DFT results

crystal & symmetry & case & functional & d$_{min}$(Ir–Ir) at peak stress (neighbor pairs of the unstrained lattice) [Å] & longest Ir–Ir bond length at peak stress (bonds as defined in the unstrained crystal) [Å] & d$_{min}$(Si–Si) at peak stress (neighbor pairs of the unstrained lattice) [Å] & longest Si–Si bond length at peak stress (bonds as defined in the unstrained crystal) [Å] & minimum Ir–Si distance at maximum stress among atoms that are neighbors in the unstrained crystal [Å] & largest separation of initially neighbouring iridium and silicon atoms at the highest stress reached [Å] \\
\hline
IrSi & Pnma & MnP-type structure, axes b < a < c, in tension along [100], other stresses relaxed & r2SCAN meta-GGA & 2.98 & 2.98 & 2.76 & 2.76 & 2.4 & 2.60 \\